{"compound": "RbCuS₂O₈", "space_group": "P-1", "method": "DFT (r2SCAN)", "conduction-band density-of-states effective mass [m₀]": 18, "conduction band effective density of states N_c at room temperature [cm⁻³]": 1.9e+21, "m_h [m₀]": 7.6, "valence-band density-of-states effective mass [m₀]": 12, "N_V (300 K) [cm⁻³]": 1e+21, "E(VB) − E(VB−1) [eV]": 0.05}
{"compound": "Dy₄O₄Se₃", "space_group": "Amm2", "method": "DFT (r2SCAN)", "conduction-band density-of-states effective mass [m₀]": 0.76, "conduction band effective density of states N_c at room temperature [cm⁻³]": 1.7e+19, "splitting between the lowest and second-lowest conduction bands [eV]": 1.38, "m_h [m₀]": 0.64, "valence-band density-of-states effective mass [m₀]": 0.92, "N_V (300 K) [cm⁻³]": 2.2e+19}
{"compound": "Li₂HfF₆ (lithium hexafluorohafnate)", "space_group": "P-31m", "method": "DFT (r2SCAN)", "conduction-band density-of-states effective mass [m₀]": 11, "conduction band effective density of states N_c at room temperature [cm⁻³]": 9.5e+20, "splitting between the lowest and second-lowest conduction bands [eV]": 0.03, "m_h [m₀]": 6.4, "valence-band density-of-states effective mass [m₀]": 10, "N_V (300 K) [cm⁻³]": 8.2e+20}
{"compound": "SrAgP2O7", "space_group": "P21/c", "method": "DFT (r2SCAN)", "conduction-band density-of-states effective mass [m₀]": 18, "conduction band effective density of states N_c at room temperature [cm⁻³]": 1.9e+21, "CB1–CB2 separation within the CBM spin channel [eV]": 0.02, "m_h [m₀]": 29, "valence-band density-of-states effective mass [m₀]": 12, "N_V (300 K) [cm⁻³]": 1e+21}
{"compound": "CaW(PO4)2", "space_group": "C2/m", "method": "r2SCAN+U", "conduction-band density-of-states effective mass [m₀]": 23, "conduction band effective density of states N_c at room temperature [cm⁻³]": 2.7e+21, "CB1–CB2 separation within the CBM spin channel [eV]": 0.98, "m_h [m₀]": 7.6, "valence-band density-of-states effective mass [m₀]": 6.2, "N_V (300 K) [cm⁻³]": 3.9e+20}
{"compound": "PuPaCl₅", "space_group": "P2₁/m", "method": "r2SCAN+rVV10", "conduction-band density-of-states effective mass [m₀]": 12, "conduction band effective density of states N_c at room temperature [cm⁻³]": 1e+21, "CB1–CB2 separation within the CBM spin channel [eV]": 0.00, "exchange splitting between the conduction band minima of the two spin channels [eV]": 0.20, "m_h [m₀]": 7.2, "valence-band density-of-states effective mass [m₀]": 5.1}
{"compound": "C₁₂H₁₃N₅O₂S", "space_group": "P-1", "method": "r2SCAN+rVV10", "conduction-band density-of-states effective mass [m₀]": 7.1, "conduction band effective density of states N_c at room temperature [cm⁻³]": 4.8e+20, "splitting between the lowest and second-lowest conduction bands [eV]": 0.08, "m_h [m₀]": 23, "valence-band density-of-states effective mass [m₀]": 13, "N_V (300 K) [cm⁻³]": 1.2e+21}
{"compound": "C₁₇H₁₃BF₂N₂O", "space_group": "P-1", "method": "r2SCAN+rVV10", "conduction-band density-of-states effective mass [m₀]": 12, "conduction band effective density of states N_c at room temperature [cm⁻³]": 1e+21, "splitting between the lowest and second-lowest conduction bands [eV]": 0.14, "m_h [m₀]": 17, "valence-band density-of-states effective mass [m₀]": 11, "N_V (300 K) [cm⁻³]": 9.1e+20}
{"compound": "C₁₂H₁₀CuIN₆", "space_group": "P-1", "method": "r2SCAN+rVV10", "conduction-band density-of-states effective mass [m₀]": 4.0, "conduction band effective density of states N_c at room temperature [cm⁻³]": 2e+20, "splitting between the lowest and second-lowest conduction bands [eV]": 0.09, "valence-band density-of-states effective mass [m₀]": 23, "N_V (300 K) [cm⁻³]": 2.7e+21, "E(VB) − E(VB−1) [eV]": 0.03}
{"compound": "NpK₃Cs₂O₆", "space_group": "C2/m", "method": "DFT (r2SCAN)", "conduction-band density-of-states effective mass [m₀]": 39, "conduction band effective density of states N_c at room temperature [cm⁻³]": 6.1e+21, "splitting between the lowest and second-lowest conduction bands [eV]": 0.90, "m_h [m₀]": 6.3, "valence-band density-of-states effective mass [m₀]": 11, "N_V (300 K) [cm⁻³]": 9.4e+20}
{"compound": "C₁₈H₆Br₂N₂O₂", "space_group": "P2₁/c", "method": "r2SCAN+rVV10", "conduction-band density-of-states effective mass [m₀]": 5.6, "conduction band effective density of states N_c at room temperature [cm⁻³]": 3.3e+20, "splitting between the lowest and second-lowest conduction bands [eV]": 0.00, "m_h [m₀]": 2.3, "valence-band density-of-states effective mass [m₀]": 5.5, "N_V (300 K) [cm⁻³]": 3.2e+20}
{"compound": "Ga₄MnZnSe₈", "space_group": "C2", "method": "r2SCAN+rVV10", "conduction-band density-of-states effective mass [m₀]": 0.21, "conduction band effective density of states N_c at room temperature [cm⁻³]": 2.4e+18, "CB1–CB2 separation within the CBM spin channel [eV]": 0.45, "m_h [m₀]": 2.2, "valence-band density-of-states effective mass [m₀]": 4.4, "N_V (300 K) [cm⁻³]": 2.3e+20}